Simulation summary

the reaction Ni(CH2CHCH2)(Cp)* → Ni(CH2CHCH2)* + (Cp)* on Al/Ni-terminated NiAl(110) precovered with 12.8 Al per nm² (0.94 nm² cell) was studied in optB88-vdW//rev-vdW-DF2 (remark: this method puts whole depositions too far uphill; the surface itself rearranges), where its ΔE_r (each adsorbed species calculated separately) equals -2.24 eV.

the reaction CHCOH* → CCOH* + H* on Ru(0001) was studied in rev-vdW-DF2 (remark: not checked against measurements), where its ΔE_r (each adsorbed species calculated separately) equals 0.01 eV.

Within r2SCAN+rVV10, the reaction Ru(tmm)(CO)3 → Ru(tmm)(CO)2* + CO* (Ru(tmm)(CO)3 = tricarbonyl(trimethylenemethane)ruthenium) at a full inhibitor layer of 1-hexyne (bound by BuCCH → C6H9* + ½ H2; 5.6 per nm²) on pristine (100) surface of TiN (1.78 nm² cell) (remark: not checked against measurements; the inhibitors move aside, over an unknown barrier) is found to have an adsorbed-product state energy with respect to the isolated reactants of 1.17 eV.

Within RPBE//rev-vdW-DF2, SiCl₂(ads) → SiCl(ads) + Cl(ads) on Si-terminated NbSi₂(101̄2) (remark: not checked against measurements) is found to have a ΔE_r (each adsorbed species calculated separately) of -0.69 eV.

The reaction C6H5S* + H* → PhSH at a full inhibitor layer of benzenethiol (bound by PhSH + NH2* → C6H5S* + NH3; 3.4 per nm²) on a-Si₃N₄ with 4.3 NH₂/nm² and 4.3 NH/nm² (1.16 nm² cell) was studied in r2SCAN+rVV10 (remark: this method missed its lab check on layers' densities and losses; its edge-sharing tetrahedra may be unusually reactive; one patch of a glass that a learned potential made; the slab has a lower form), where its reaction energy with products adsorbed equals 2.99 eV, its reaction energy with products at infinite separation equals 3.82 eV and its product desorption energy equals 0.83 eV.

Within optB88-vdW//rev-vdW-DF2, SiH₂(CH₃)₂* → SiH(CH₃)₂* + H* on Mo(110) (remark: not checked against measurements) is found to have a ΔE_r (each adsorbed species calculated separately) of -0.31 eV.

Within RPBE//rev-vdW-DF2, the reaction SiH3CH3* → SiH2CH3* + H* on Si-terminated tetragonal WSi2(112) (remark: not checked against measurements) is found to have a ΔE_r (each adsorbed species calculated separately) of -1.19 eV.

The reaction O-H* + Ru(EtCp)2 → O-Ru(EtCp)* + EtCpH (Ru(EtCp)2 = bis(ethylcyclopentadienyl)ruthenium) at a full inhibitor layer of bis(dimethylamino)dimethylsilane (bound by SiMe2(NMe2)2 + H* → SiC4H12N* + C2H7N; 0.7 per nm²) on methylated amorphous SiO2 (a model of SiOCH), with 2.8 Si-CH3 and 1.4 OH per nm² (1.45 nm² cell) was studied in rev-vdW-DF2//r2SCAN+rVV10 (remark: not checked against measurements; one patch of a glass that a learned potential made; the slab may have a lower form), where its adsorbed-product state energy with respect to the isolated reactants equals 0.96 eV and its ΔE, separated reactants → separated products equals 2.39 eV.